formula; case; method; remark; saddle-point energy relative to the isolated reactants [eV]; activation barrier relative to the adsorbed state [eV]; TS energy on the inhibited surface relative to that on the uninhibited surface, each at its best site [eV]
amorphous SiO₂ surface with an OH density of 4.1 nm⁻²; "reaction O-H* + Mo(cht)(CO)3 → O-Mo(CO)3(cht·H)* (Mo(cht)(CO)3 = tricarbonyl(cycloheptatriene)molybdenum) at a full inhibitor layer of (dimethylamino)trimethylsilane (bound by SiMe3(NMe2) + H* → SiC3H9* + C2H7N; 2.8 per nm²), less one molecule per cell,, supercell area of 1.45 nm²"; r²SCAN+rVV10; "not checked against measurements; from a constrained structure, not a true saddle; one patch of a glass that a learned potential made; the slab has a lower form"; 0.68; 1.44; 0.63